Simulation summary

Within GGA-PBEsol, O_i in the Mo(110)-electrode/amorphous Al2O3/Mo(110)-electrode stack with 6.2 nm⁻² of excess O (1.4 Å from the outermost atomic plane of the electrode at interface 1, 8.9×10¹³ cm⁻²) (remark: one site in one model; the defect moves or rebonds away from this site; only its sign was checked against measurements) is found to have a shift of the electron barrier (positive if the effective work function rises) of 0.26 eV.
Within HSE, N_i in the Mo(110)-electrode/amorphous SiO2/Mo(110)-electrode stack with 1.8 nm⁻² of excess O (electrode outer plane, interface 1, 8.9×10¹³/cm²) (remark: one site in one model; includes a wider rearrangement of the stack; only its sign was checked against measurements) is found to have a shift of the electron barrier (positive if the effective work function rises) of -0.13 eV.
Within LAK, Ta on Al's site in a stack of amorphous Al2O3 between TaN(001) electrodes with 4.8 more O per nm² (2.4 Å from the electrode's outer plane at interface 1, at a site bonded to 4 O, 8.0×10¹³ per cm²) (remark: one site in one model; includes a wider rearrangement of the stack; only its sign was checked against measurements) is found to have a shift of the electron barrier (positive if the effective work function rises) of 0.04 eV.
Within LAK, a V_O in an m-HfO2(010) stack with Mo(110) electrodes on both sides and 5.6 excess O/nm² (within the monoclinic HfO2 layer, d = 4.4 Å from the electrode's outermost plane, interface 1, 4 Hf neighbours, 9.4×10¹³ cm^-2) (remark: one site in one model; only its sign was checked against measurements) is found to have a shift of the electron barrier (positive if the effective work function rises) of -0.01 eV.
H interstitial in an amorphous HfO2 stack sandwiched between TaN(001) electrodes, with 4.8 more O atoms per nm² (1.8 Å from the outermost atomic plane of the electrode at interface 1, 8.0×10¹³ cm⁻²) was studied in LAK (remark: one site in one model; only its sign was checked against measurements), where its shift of the electron barrier (positive if the effective work function rises) equals 0.06 eV.
interstitial F in a stack of orthorhombic Hf0.5Zr0.5O2 between W(001) electrodes (1.9 Å from the electrode's outer plane at interface 1, 7.5×10¹³ per cm²) was studied in LAK (remark: one site in one model; only its sign was checked against measurements), where its shift of the electron barrier (positive if the effective work function rises) equals -0.04 eV.
aluminum on nitrogen's site in a stack of monoclinic ZrO2(010) sandwiched between TiN(001) electrodes (2.4 Å from the electrode's outermost atomic layer at interface 1, bonded to 5 Ti, 9.2×10¹³ cm⁻²) was studied in r²SCAN (remark: one site in one model; the defect moves or rebonds away from this site; includes another atom's leaving its site; includes a wider rearrangement of the stack; the oxide holds a little charge at the Fermi level; only its sign was checked against measurements), where its shift of the electron barrier (positive if the effective work function rises) equals -0.10 eV.
fluorine on oxygen's site in a stack of monoclinic HfO2(010) sandwiched between TiN(001) electrodes (site coordinated to 3 Hf and 1 Ti, 2.1 Å from the electrode's surface plane at interface 1, 9.4×10¹³ cm⁻²) was studied in HSE (remark: one site in one model; includes another atom's leaving its site; includes a wider rearrangement of the stack; only its sign was checked against measurements), where its shift of the electron barrier (positive if the effective work function rises) equals -0.23 eV.
one La atom replacing Zr in the TiN(111)/o-Hf0.5Zr0.5O2/TiN(111) structure with 5.6 added O per nm² (2.9 Å from the electrode's outermost atomic layer at interface 2, bonded to 6 O, 6.3×10¹³ cm⁻²) was studied in GGA-PBEsol (remark: one site in one model; the oxide holds a little charge at the Fermi level; only its sign was checked against measurements), where its shift of the electron barrier (positive if the effective work function rises) equals 0.12 eV.
Al on Ti's site in a stack of amorphous HfO2 between Ti3AlC(001) electrodes (in the electrode's outer plane at interface 1, at a site bonded to 4 Al + 1 C + 1 O, 7.2×10¹³ per cm²) was studied in r²SCAN (remark: one site in one model; the oxide holds a little charge at the Fermi level; only its sign was checked against measurements), where its shift of the electron barrier (positive if the effective work function rises) equals -0.03 eV.
interstitial O in a stack of amorphous Al2O3 between Pt(111) electrodes (1.2 Å from the electrode's outer plane at interface 1, 9.9×10¹³ per cm²) was studied in LAK (remark: one site in one model; run without spin; only its sign was checked against measurements), where its shift of the electron barrier (positive if the effective work function rises) equals 0.09 eV.
interstitial H in a stack of amorphous SiO2 between TaN(001) electrodes with 4.0 more O per nm² (1.6 Å from the electrode's outer plane at interface 1, 8.0×10¹³ per cm²) was studied in LAK (remark: one site in one model; only its sign was checked against measurements), where its shift of the electron barrier (positive if the effective work function rises) equals 0.24 eV.